Simulation summary

We ran GGA-PBEsol on MnFe5Pt2Ni8 [P1] and found that its net magnetization is 1.38 μ_B/atom.

When the (0 0 1) face of CuIrCa4 [No. 15] (10.6 Å film) is calculated with vdW-DF3-opt1 (remark: doubtful: it includes the strain energy of another functional's geometry), the surface energy σ is 0.85 J/m2.

When the neutral Pb vacancy (site 1 of 5) in ordered PbS0.6Se0.2Te0.2 [No. 44] (30-atom cell, from the pure elements) is calculated with GGA-PBEsol, the energy of formation is 1.89 eV.

When a (010) thin film of Pt2B (about 8 Å thick, with Pd for the outermost Pt) is calculated with r²SCAN (remark: doubtful), the density of states N(E) averaged over approximately E_F ± 0.2 eV is 0.298 states/eV per atom.

When the (1 0 0) face of Ru5Nb [No. 65] (3.8 Å film) is calculated with vdW-DF3-opt1, the density of states N(E) averaged over approximately E_F ± 0.2 eV is 1.622 states/eV per atom.

We ran HSEsol on the (1 1 0) face of BeCN2 [No. 122] (13.6 Å film) and found that its theoretical smallest valence-to-conduction band gap at the same k-point is 5.696 eV.

We ran r²SCAN on NiRhLaSi2 [No. 119] and found that its lattice parameter along the a axis is 4.112 Å and its unit cell dimension c is 10.07 Å.

We ran LDA on a neutral H interstitial defect in ordered InP0.4As0.4Sb0.2 [No. 8] (30-atom cell) and found that its theoretical HOMO-LUMO energy gap ΔE_HL is 0.000 eV.

We ran PET-OMat-S (machine-learned potential) on Hf2Nb2CN2 [Imm2] and found that its Hill shear modulus is 128.3 GPa, its E_Hill is 324.1 GPa, its Poisson's ratio (Voigt–Reuss–Hill average) is 0.263, its longitudinal sound speed in the polycrystalline material is 6.130 km/s, its v_t (polycrystal) is 3.475 km/s and its Debye characteristic temperature from elastic data is 489.1 K.

When a nanosheet of VOCl [No. 59] (1 layer) is calculated with r2SCAN+rVV10, the electron affinity χ is 5.57 eV.

We ran HSE on a nanosheet of GeSe (remark: doubtful) and found that its IP is 6.13 eV.

We ran PBEsol+DMFT on neutral Ru on the Ti site in RuTiK2O6 [No. 225] (40-atom cell) and found that its largest long-lived d-shell local moment in the paramagnetic state is 0.755 Bohr magnetons and its largest instantaneous d-shell magnetic moment is 1.836 Bohr magnetons.

When the (1 0 0) face of VTiAs [No. 129] (8.9 Å film) is calculated with HSE, the work function is 3.88 eV.

When Mo3WTa [No. 107] is calculated with SevenNet-0 (machine-learned potential), the formation enthalpy is -0.12 eV atom⁻¹.

When Al incorporated on the Fe sublattice in L12 Pd3Fe (1 in 8) is calculated with GGA-PBEsol, the energy of substitution is -2.23 eV.

When a nanosheet of OsLi2Cl6 [No. 148] (2 layers) is calculated with r²SCAN, the work function is 6.26 eV.

When the (1 0 0) face of PtCo2Rh [No. 119] (3.7 Å film) is calculated with HISS (remark: doubtful: it includes the strain energy of another functional's geometry), the surface energy σ is 1.69 J/m2.

We ran HSE12s on the (1 0 0) face of Cu2O [No. 63] (7.4 Å film) and found that its theoretical smallest valence-to-conduction band gap at the same k-point is 2.581 eV. Measurements on bulk Cu2O (cuprite, Pn-3m) find a band gap of 2.06 eV.

When a (001) thin film of SnAg5Sc6 (about 7 Å thick ({110} on the underlying cubic axes), with Mg for the outermost Ag) is calculated with HSEsol, the work function is 4.19 eV.

We ran r²SCAN on the neutral Cd vacancy (next to 4 S) in ordered Cd0.4Zn0.6S0.6Se0.4 [No. 44] (30-atom cell) (remark: doubtful: the moment doesn't fit the electron count, so bands are partly filled on this k-mesh) and found that its total spin moment m_s of the cell is 1.53 Bohr magnetons and its max. atomic spin moment m_s is 0.184 Bohr magnetons.

When CoRu7 [No. 187] is calculated with GGA-PBEsol, the density of states N(E) averaged over approximately E_F ± 0.4 eV is 0.899 states/eV per atom, the spin polarization P close to the Fermi level is -2.09 % and the max. atomic spin moment m_s is 1.190 Bohr magnetons.

We ran r²SCAN on the (1 1 0) face of ordered MgIn0.8Al0.2 [No. 123] (6.8 Å film) and found that its work function is 3.90 eV.

We ran HSE on SnRb2Br5Cl [No. 107] and found that its formation enthalpy is -1.41 eV atom⁻¹.

When Bi8In7Hf [No. 44] (middle pair) is calculated with HSE12 (remark: doubtful: it includes the strain energy of another functional's geometry), the pair association energy (negative favors association) is -0.157 eV.

When a sheet of Y2OBr2 [C2/m] (1 layer) is calculated with HISS+SOC (remark: doubtful: this k-mesh is coarse for a metal), the IP is 4.53 eV.

When AuPd3Lu [No. 8] is calculated with PET-OMat-S (machine-learned potential), the compression modulus is 131 GPa.

We ran HSE on Co3MnB2 [No. 42] and found that its density of states N(E) averaged over approximately E_F ± 0.2 eV is 0.208 states/eV per atom, its spin polarization P close to the Fermi level is -25.20 % and its max. atomic spin moment m_s is 3.364 Bohr magnetons.

When a neutral N interstitial defect in Mg6Ba2Ge3 [No. 157] (33-atom cell, from the pure elements) is calculated with HSE (remark: doubtful: it includes the strain energy of another functional's geometry), the energy of formation is -0.86 eV.

When a nanosheet of CaSb2F12 [No. 5] (2 layers) is calculated with r2SCAN+D4, the IP is 11.24 eV.

When Cd incorporated on the Sc sublattice (site 2 of 2) in ordered ScTa0.5Nb0.5O4 [No. 3] (1 in 4) is calculated with SCAN, the theoretical largest energy gap near the Fermi level is 3.972 eV and the theoretical HOMO-LUMO energy gap ΔE_HL is 0.000 eV.

When SrMgSn [Pnma] is calculated with PBEsol+D3(BJ), the theoretical band gap is 0.00 eV.

We ran r2SCAN+SOC on Re substituting for W in Ta3W2 [I4/mmm] (1 in 10) and found that its density of states N(E) averaged over approximately E_F ± 0.4 eV is 0.848 states/eV per atom.